With r2SCAN on HSE06 geometries, we obtain for a substitutional Ti impurity at the Zr site neighboring a substitutional N impurity at the O site in baddeleyite (zirconium oxide) (charge +2, spin 1/2, on the O site with 3 Zr at a mean 2.09 Å, about C1 symmetry, nucleus: Ti with 6 O at 1.92 to 2.28 Å and 1 N at 2.02 Å, part of the defect, 2.02 Å from the atom with the most spin) (remark: transition-metal guests' couplings missed their lab check; the orbital term is left out, and may be large; in a test radical the isotropic part was over 25% off the all-electron value) an axial ⁴⁷Ti hyperfine coupling b (A∥ = a + 2b) of -0.47 MHz.
With HSE06, we obtain for C on Si's site next to Ti on Si's site in beta-Si3N4 in P63/m (charge -3, spin 1/2, about C1 symmetry, nucleus: Ti with 4 N at 1.91 to 2.07 Å, part of the defect and with the most spin) (remark: transition-metal guests' couplings missed their lab check; the orbital term is left out, and may be large) an axial ⁴⁷Ti hyperfine coupling b (A∥ = a + 2b) of 15.6 MHz.
With PBEsol on HSE06 geometries, we obtain for C on O's site next to Ti on Hf's site in HfO2 in Pca21 (charge -1, spin 1/2, on the O site with 3 Hf at a mean 2.10 Å, about C1 symmetry, nucleus: Ti with 1 C at 1.89 Å and 6 O at 2.07 to 2.38 Å, part of the defect, 1.89 Å from the atom with the most spin) (remark: transition-metal guests' couplings missed their lab check; this charge is never the stable one; the electron may be partly the host's own; the orbital term is left out, and may be large) an axial ⁴⁷Ti hyperfine coupling b (A∥ = a + 2b) of 2.73 MHz.
With HSE06, we obtain for a substitutional Ta impurity at the Ti site in rutile titania (charge 0, spin 1/2, about C2v symmetry, nucleus: Ti with 6 O at 1.92 to 2.00 Å, 3.56 Å from the atom with the most spin, mean of 2 alike) (remark: hardly checked against measurements for such a metal; the defect's images may have set the spin's place; the orbital term is left out, and may be large) an axial ⁴⁷Ti hyperfine coupling b (A∥ = a + 2b) of -0.40 MHz.